amorphous phase of Ga₂O₃, reaction Ga-O + NH3 → Ga-NH2 + H-O of one molecule with one Ga-O bond, for one 1.78 Å Ga–O bond chosen for its low-energy transition state, attacked Ga coordinated by 4 O, leaving O by 2 Ga, Ga–O–Ga angle 140° | r2SCAN on r2SCAN+rVV10 geometries (remark: the same calculation in r2SCAN+rVV10 missed its lab check on reaction energies; a learned potential made the glass; other bonds change too; the search is unsure in glasses with a metal; the attacked bond doesn't fully break) | E(product) − E(empty glass) − E(free molecule): -0.28 eV
decomposition of adsorbed SiH(CH₃)₃ to adsorbed SiH(CH₃)₂ and adsorbed CH₃ on the Cu(111) surface | rev-vdW-DF2 (remark: not checked against measurements) | reaction energy relative to isolated adsorbed species, without coadsorbate interactions: 0.53 eV
H-terminated Si(111) (one H per surface Si atom), etch step (*Si)2SiBr2 + HBr(g) → (*Si)SiBr3 + *SiH (HBr breaking the Si-Si back bond; once the site has reacted with 1 HBr), lateral cell size: 1.15 nm² | HSE06-D3(BJ)//r2SCAN+rVV10 (remark: not checked against measurements; other bonds change too) | ΔE (separated reactants → product): 1.31 eV
reaction CH3CH(CH3)CH3* → CH3CH(CH2)CH3* + H* on Al-terminated γ-TiAl(110) precovered with 4.4 Al(CH3) per nm², periodic surface cell of 1.37 square nanometres | RPBE//rev-vdW-DF2 (remark: not checked against measurements) | reaction energy relative to isolated adsorbed species, without coadsorbate interactions: 1.28 eV